First-principles data

With r2SCAN+U, we obtain for Fe4NiCu2LaO12 in Immm a mean atomic volume of 10 Å3/atom.

With r²SCAN, we obtain for the (110) surface of Sc2SbAs in P4/nmm an E_surf of 0.6 J/m2.